Simulation summary

* tetragonal Ag3BiTe4 (I-42m, No. 121): GGA-PBEsol near-Fermi-level density of states (DOS, window half-width ≈ 0.2 eV) 0.577 states/eV per atom, polycrystalline shear modulus in the Voigt-Reuss-Hill approximation 8.86 GPa, Young's modulus (Voigt–Reuss–Hill average) 24.99 GPa, second-order elastic constant C11 54.65 GPa, second-order elastic constant C12 43.39 GPa, second-order elastic constant C13 42.65 GPa
* Yb3LuCo8 (P-4m2): HSE computed E_g 0.00 eV
* rhombohedral SrCaAuGa (R3m, No. 160): HSE (remark: doubtful: it includes the strain energy of another functional's geometry) enthalpy of formation -0.52 eV/atom
* LuSeF (P-6m2): GGA-PBEsol enthalpy of formation -2.75 eV/atom
* orthorhombic W3Fe (Cmmm, No. 65): r²SCAN minimum optical phonon frequency ω_min at the Γ point (imaginary modes negative) 88.42 cm⁻¹
* tetragonal Rh2Al3 (I4/mmm, No. 139): TM computed E_g 0.00 eV
* LuAuO2 (R-3m): N12 minimum optical phonon frequency ω_min at the Γ point (imaginary modes negative) 82.88 cm⁻¹, average electronic part of the relative permittivity 5.440, isotropically averaged refractive index n(λ → ∞) 2.332, birefringence (n_e − n_o) -0.131
* orthorhombic PNO2F6 (Cmmm, No. 65), under 0.5 GPa pressure: HISS computed direct gap E_g,dir 6.577 eV
* tetragonal Nb3Fe2Pd (P4/mmm, No. 123): r²SCAN crystallographic density D_x 9.052 g/cc, average distance d_avg from Nb to the 8 nearest atoms 2.721 Å
* tetragonal CuTaGe (I4/mmm, No. 139): r²SCAN (remark: doubtful) directionally averaged bare plasma frequency 3.165 eV, unscreened plasma energy in the basal plane 3.275 eV, intraband plasma energy for polarisation parallel to the c axis 2.933 eV, ρλ product along [001] 33.98 10⁻¹⁶ Ω m²
* RhNiCu (P3m1): r²SCAN minimum optical phonon frequency ω_min at the Γ point (imaginary modes negative) 107.5 cm⁻¹
* monoclinic Pb2SiS4 (P2_1/m, No. 11): vdW-DF2 (remark: without LO-TO splitting) maximum zone-center phonon frequency (no LO-TO splitting) 482 cm⁻¹
* tetragonal ordered Sr0.5Ca0.5O (P4/mmm, No. 123), 1:1 superlattice: MVS computed E_g 4.01 eV
* monoclinic Mg2Nb2O7 (C2/m, No. 12): HSE computed E_g 4.98 eV
* monoclinic NaAgAlF6 (C2, No. 5): GGA-PBEsol volume 13.5 Å³ per atom
* SrLaAgSe3 (Cmcm): DFT-LDA m_h* (harmonic average over directions) 0.474 mₑ